Simulation summary

According to DFT-r2SCAN, IrLi2Pt (P-6m2) has an E_f of -0.44 eV per atom. At the r2SCAN+rVV10 level, As2BCs2Na (Immm) shows an E_f of -0.45 eV per atom. According to DFT-r2SCAN, ThIr3B (Pm-3m) has an E_f of -0.69 eV per atom. According to DFT-r2SCAN, Al2BeS4 (I-4) has an E_f of -1.24 eV per atom. According to r2SCAN+rVV10, Ir3Sn7 (Im-3m) has an E_f of -0.28 eV per atom. According to DFT-r2SCAN, NaCaBO3 (P-62m) has an E_f of -2.75 eV per atom. According to r2SCAN+U, Ba2CoCrO6 (Fm-3m) has an E_f of -2.22 eV per atom. According to DFT-PBE, CoCrPt2 (P4/mmm) has an E_f of -0.19 eV per atom. At the r2SCANh level, CoLi2NiO4 (P2/m) shows an E_f of -1.71 eV per atom. According to r2SCAN+rVV10, BeLaSi3Th (Imm2) has an E_f of -0.69 eV per atom. According to DFT-r2SCAN, CsN2Nb (I-42d) has an E_f of -1.01 eV per atom. At the r2SCAN+rVV10 level, lead bismuth oxyiodide (PbBiO2I) (I4mm) shows an E_f of -1.25 eV per atom.